When molecularly adsorbed 1,3-cyclopentadiene on Ru(0001) is calculated with rev-vdW-DF2, the minimum bond length from adsorbed-species carbon to surface ruthenium is 2.18 angstrom, the minimum bond length from adsorbed-species hydrogen to surface ruthenium is 1.95 angstrom, the maximum C-C bond length within the adsorbate is 1.52 angstrom and the C–H bond distance in the adsorbate is 1.15 angstrom. When acetone adsorbed on bare RuAl(110) (molecularly adsorbed at 1.00 per nm²) is calculated with vdW-DF2, the min. d(C–Ru), adsorbate C to surface Ru is 2.19 angstrom.